Crystal  Case  Functional  Remark  Solid-to-gas enthalpy change at 298 K [kJ mol⁻¹]
the sublimation Ag2(C10H19N2)2(s) → Ag2(C10H19N2)2(g) (C10H19N2 has SMILES CC(C)(C)N=C1CCC(C)(C)[N-]1)  molecular crystal, space group P21/c, 2 formula units per primitive cell  rev-vdW-DF2  this method missed its lab check on differences between like compounds; this functional's sublimation energies depend on the pseudopotentials  157.3
the sublimation Hf2(C6H15NSi)2(NMe2)4(s) → Hf2(C6H15NSi)2(NMe2)4(g) (C6H15NSi has SMILES CC(C)(C)[Si](C)(C)[N-2])  molecular crystal, space group P21/c, 2 formula units per primitive cell  r2SCAN+rVV10//rev-vdW-DF2  the same calculation in rev-vdW-DF2 missed its lab check on differences between like compounds  159.2
solid Pd(C9H5F5NO)2 (C9H5F5NO has SMILES [O-]C(=Cc1ccccn1)C(F)(F)C(F)(F)F)  molecular crystal, space group P21/c, 2 formula units per primitive cell  r2SCAN+rVV10//rev-vdW-DF2  the same calculation in rev-vdW-DF2 missed its lab check on differences between like compounds  174.1